Calculated properties

With r2SCAN+rVV10, we obtain for rhombohedral Li8OF3 in R-3m an ω_p,min over all directions of 1.38 eV, a highest Drude plasma frequency along any direction of 4.72 eV, a square root of the Fermi-surface average of v_F² of 7.85 10⁵ m/s, a bulk resistivity times mean free path, ρ_0λ of 25.1 10⁻¹⁶ Ω m², a resistivity times electron mean free path along the axis where the product is smallest of 17.5 10⁻¹⁶ Ω m² and a resistivity–mean free path product along the least favorable axis of 202.7 10⁻¹⁶ Ω m².
With PBE, we obtain for Y2AlSi2 in Immm an ω_p,min over all directions of 3.02 eV, a highest Drude plasma frequency along any direction of 5.01 eV, a square root of the Fermi-surface average of v_F² of 4.79 10⁵ m/s, a bulk resistivity times mean free path, ρ_0λ of 16.7 10⁻¹⁶ Ω m², a resistivity times electron mean free path along the axis where the product is smallest of 11.1 10⁻¹⁶ Ω m² and a resistivity–mean free path product along the least favorable axis of 25.6 10⁻¹⁶ Ω m².
With r²SCAN, we obtain for orthorhombic Ag2NaSb in Cmcm an ω_p,min over all directions of 1.40 eV, a highest Drude plasma frequency along any direction of 4.77 eV, a square root of the Fermi-surface average of v_F² of 6.24 10⁵ m/s, a bulk resistivity times mean free path, ρ_0λ of 23.2 10⁻¹⁶ Ω m², a resistivity times electron mean free path along the axis where the product is smallest of 14.2 10⁻¹⁶ Ω m² and a resistivity–mean free path product along the least favorable axis of 118.7 10⁻¹⁶ Ω m².
Calculations on tetragonal Be12Au in I4/mmm with PBE yield an ω_p,min over all directions of 4.25 eV, a highest Drude plasma frequency along any direction of 5.03 eV, a square root of the Fermi-surface average of v_F² of 5.47 10⁵ m/s, a bulk resistivity times mean free path, ρ_0λ of 14.1 10⁻¹⁶ Ω m², a resistivity times electron mean free path along the axis where the product is smallest of 11.9 10⁻¹⁶ Ω m² and a resistivity–mean free path product along the least favorable axis of 15.5 10⁻¹⁶ Ω m².
With r²SCAN, we obtain for hexagonal MoNbIn4S4 in P-6m2 an ω_p,min over all directions of 1.31 eV, a highest Drude plasma frequency along any direction of 6.73 eV, a square root of the Fermi-surface average of v_F² of 7.37 10⁵ m/s, a bulk resistivity times mean free path, ρ_0λ of 15.7 10⁻¹⁶ Ω m², a resistivity times electron mean free path along the axis where the product is smallest of 11.2 10⁻¹⁶ Ω m² and a resistivity–mean free path product along the least favorable axis of 80.0 10⁻¹⁶ Ω m².
With PBE, we obtain for cubic Ir2LiB in Fm-3m an ω_p,min over all directions of 9.19 eV, a highest Drude plasma frequency along any direction of 9.19 eV, a square root of the Fermi-surface average of v_F² of 7.63 10⁵ m/s, a bulk resistivity times mean free path, ρ_0λ of 4.9 10⁻¹⁶ Ω m², a resistivity times electron mean free path along the axis where the product is smallest of 4.9 10⁻¹⁶ Ω m² and a resistivity–mean free path product along the least favorable axis of 4.9 10⁻¹⁶ Ω m².
Calculations on tetragonal AgYSb2 in P4/nmm with r2SCAN+rVV10 yield an ω_p,min over all directions of 2.07 eV, a highest Drude plasma frequency along any direction of 5.41 eV, a square root of the Fermi-surface average of v_F² of 8.26 10⁵ m/s, a bulk resistivity times mean free path, ρ_0λ of 22.8 10⁻¹⁶ Ω m², a resistivity times electron mean free path along the axis where the product is smallest of 17.2 10⁻¹⁶ Ω m² and a resistivity–mean free path product along the least favorable axis of 67.5 10⁻¹⁶ Ω m².
Calculations on orthorhombic Tc4BaP2 in Cmmm with r²SCAN yield an ω_p,min over all directions of 2.68 eV, a highest Drude plasma frequency along any direction of 4.83 eV, a square root of the Fermi-surface average of v_F² of 3.66 10⁵ m/s, a bulk resistivity times mean free path, ρ_0λ of 14.0 10⁻¹⁶ Ω m², a resistivity times electron mean free path along the axis where the product is smallest of 9.1 10⁻¹⁶ Ω m² and a resistivity–mean free path product along the least favorable axis of 26.0 10⁻¹⁶ Ω m².
Calculations on hexagonal Sc2Y3Ge3 in P6_3/mcm with PBE yield an ω_p,min over all directions of 1.59 eV, a highest Drude plasma frequency along any direction of 1.81 eV, a square root of the Fermi-surface average of v_F² of 1.97 10⁵ m/s, a bulk resistivity times mean free path, ρ_0λ of 38.3 10⁻¹⁶ Ω m², a resistivity times electron mean free path along the axis where the product is smallest of 29.4 10⁻¹⁶ Ω m² and a resistivity–mean free path product along the least favorable axis of 45.2 10⁻¹⁶ Ω m².
Calculations on tetragonal Ga2IrMg in P4_2/mnm with PBE yield an ω_p,min over all directions of 2.12 eV, a highest Drude plasma frequency along any direction of 2.16 eV, a square root of the Fermi-surface average of v_F² of 3.32 10⁵ m/s, a bulk resistivity times mean free path, ρ_0λ of 48.0 10⁻¹⁶ Ω m², a resistivity times electron mean free path along the axis where the product is smallest of 42.4 10⁻¹⁶ Ω m² and a resistivity–mean free path product along the least favorable axis of 51.5 10⁻¹⁶ Ω m².
Calculations on tetragonal Co2CaSi2 in I4/mmm with r²SCAN yield an ω_p,min over all directions of 3.72 eV, a highest Drude plasma frequency along any direction of 4.91 eV, a square root of the Fermi-surface average of v_F² of 5.55 10⁵ m/s, a bulk resistivity times mean free path, ρ_0λ of 16.2 10⁻¹⁶ Ω m², a resistivity times electron mean free path along the axis where the product is smallest of 12.8 10⁻¹⁶ Ω m² and a resistivity–mean free path product along the least favorable axis of 18.8 10⁻¹⁶ Ω m².
With PBEsol, we obtain for cubic Ni7P4 in P-43m an ω_p,min over all directions of 4.80 eV, a highest Drude plasma frequency along any direction of 4.80 eV, a square root of the Fermi-surface average of v_F² of 3.80 10⁵ m/s, a bulk resistivity times mean free path, ρ_0λ of 8.9 10⁻¹⁶ Ω m², a resistivity times electron mean free path along the axis where the product is smallest of 8.9 10⁻¹⁶ Ω m² and a resistivity–mean free path product along the least favorable axis of 8.9 10⁻¹⁶ Ω m².
With PBE, we obtain for hexagonal ZnCu4Y in P-6m2 an ω_p,min over all directions of 5.11 eV, a highest Drude plasma frequency along any direction of 6.86 eV, a square root of the Fermi-surface average of v_F² of 5.77 10⁵ m/s, a bulk resistivity times mean free path, ρ_0λ of 9.3 10⁻¹⁶ Ω m², a resistivity times electron mean free path along the axis where the product is smallest of 6.9 10⁻¹⁶ Ω m² and a resistivity–mean free path product along the least favorable axis of 11.2 10⁻¹⁶ Ω m².
Calculations on orthorhombic AlSr4Ge3 in Pmm2 with r²SCAN yield an ω_p,min over all directions of 0.47 eV, a highest Drude plasma frequency along any direction of 2.94 eV, a square root of the Fermi-surface average of v_F² of 4.55 10⁵ m/s, a bulk resistivity times mean free path, ρ_0λ of 50.6 10⁻¹⁶ Ω m², a resistivity times electron mean free path along the axis where the product is smallest of 27.2 10⁻¹⁶ Ω m² and a resistivity–mean free path product along the least favorable axis of 713.1 10⁻¹⁶ Ω m².
With r²SCAN, we obtain for K2MoAs2 in R-3 an ω_p,min over all directions of 0.94 eV, a highest Drude plasma frequency along any direction of 2.93 eV, a square root of the Fermi-surface average of v_F² of 2.27 10⁵ m/s, a bulk resistivity times mean free path, ρ_0λ of 39.9 10⁻¹⁶ Ω m², a resistivity times electron mean free path along the axis where the product is smallest of 19.6 10⁻¹⁶ Ω m² and a resistivity–mean free path product along the least favorable axis of 82.4 10⁻¹⁶ Ω m².
With r²SCAN, we obtain for monoclinic Sc3Li2O5 in C2/m an ω_p,min over all directions of 2.23 eV, a highest Drude plasma frequency along any direction of 4.21 eV, a square root of the Fermi-surface average of v_F² of 4.23 10⁵ m/s, a bulk resistivity times mean free path, ρ_0λ of 22.8 10⁻¹⁶ Ω m², a resistivity times electron mean free path along the axis where the product is smallest of 13.6 10⁻¹⁶ Ω m² and a resistivity–mean free path product along the least favorable axis of 36.9 10⁻¹⁶ Ω m².
Calculations on tetragonal Pd2CaP2 in I4/mmm with r²SCAN yield an ω_p,min over all directions of 4.47 eV, a highest Drude plasma frequency along any direction of 6.17 eV, a square root of the Fermi-surface average of v_F² of 6.91 10⁵ m/s, a bulk resistivity times mean free path, ρ_0λ of 13.2 10⁻¹⁶ Ω m², a resistivity times electron mean free path along the axis where the product is smallest of 9.6 10⁻¹⁶ Ω m² and a resistivity–mean free path product along the least favorable axis of 16.2 10⁻¹⁶ Ω m².
With r²SCAN, we obtain for cubic FeCo2Si in Fm-3m an ω_p,min over all directions of 6.30 eV, a highest Drude plasma frequency along any direction of 6.30 eV, a square root of the Fermi-surface average of v_F² of 9.98 10⁵ m/s, a bulk resistivity times mean free path, ρ_0λ of 13.0 10⁻¹⁶ Ω m², a resistivity times electron mean free path along the axis where the product is smallest of 13.0 10⁻¹⁶ Ω m² and a resistivity–mean free path product along the least favorable axis of 13.0 10⁻¹⁶ Ω m².
Calculations on Ta2Ru3RhB4 in P1 with PBE yield an ω_p,min over all directions of 1.34 eV, a highest Drude plasma frequency along any direction of 2.18 eV, a square root of the Fermi-surface average of v_F² of 1.26 10⁵ m/s, a bulk resistivity times mean free path, ρ_0λ of 21.5 10⁻¹⁶ Ω m², a resistivity times electron mean free path along the axis where the product is smallest of 14.4 10⁻¹⁶ Ω m² and a resistivity–mean free path product along the least favorable axis of 34.9 10⁻¹⁶ Ω m².
With r²SCAN, we obtain for NiAs-type CoSb in P63/mmc an ω_p,min over all directions of 4.52 eV, a highest Drude plasma frequency along any direction of 5.95 eV, a square root of the Fermi-surface average of v_F² of 5.67 10⁵ m/s, a bulk resistivity times mean free path, ρ_0λ of 9.5 10⁻¹⁶ Ω m², a resistivity times electron mean free path along the axis where the product is smallest of 8.3 10⁻¹⁶ Ω m² and a resistivity–mean free path product along the least favorable axis of 13.1 10⁻¹⁶ Ω m².
With PBE, we obtain for orthorhombic Cu4NaS3 in Cmcm an ω_p,min over all directions of 1.13 eV, a highest Drude plasma frequency along any direction of 3.40 eV, a square root of the Fermi-surface average of v_F² of 3.18 10⁵ m/s, a bulk resistivity times mean free path, ρ_0λ of 34.5 10⁻¹⁶ Ω m², a resistivity times electron mean free path along the axis where the product is smallest of 14.7 10⁻¹⁶ Ω m² and a resistivity–mean free path product along the least favorable axis of 120.1 10⁻¹⁶ Ω m².
Calculations on cubic rhenium trioxide with r²SCAN yield an ω_p,min over all directions of 5.86 eV, a highest Drude plasma frequency along any direction of 5.86 eV, a square root of the Fermi-surface average of v_F² of 9.06 10⁵ m/s, a bulk resistivity times mean free path, ρ_0λ of 13.0 10⁻¹⁶ Ω m², a resistivity times electron mean free path along the axis where the product is smallest of 13.0 10⁻¹⁶ Ω m² and a resistivity–mean free path product along the least favorable axis of 13.0 10⁻¹⁶ Ω m².
Calculations on NiPS in P213 with r²SCAN yield an ω_p,min over all directions of 2.90 eV, a highest Drude plasma frequency along any direction of 2.90 eV, a square root of the Fermi-surface average of v_F² of 2.96 10⁵ m/s, a bulk resistivity times mean free path, ρ_0λ of 19.4 10⁻¹⁶ Ω m², a resistivity times electron mean free path along the axis where the product is smallest of 19.4 10⁻¹⁶ Ω m² and a resistivity–mean free path product along the least favorable axis of 19.4 10⁻¹⁶ Ω m².
Calculations on tetragonal Cu2YGe2 in I4/mmm with r2SCAN+rVV10 yield an ω_p,min over all directions of 4.41 eV, a highest Drude plasma frequency along any direction of 4.92 eV, a square root of the Fermi-surface average of v_F² of 8.03 10⁵ m/s, a bulk resistivity times mean free path, ρ_0λ of 18.3 10⁻¹⁶ Ω m², a resistivity times electron mean free path along the axis where the product is smallest of 17.9 10⁻¹⁶ Ω m² and a resistivity–mean free path product along the least favorable axis of 18.6 10⁻¹⁶ Ω m².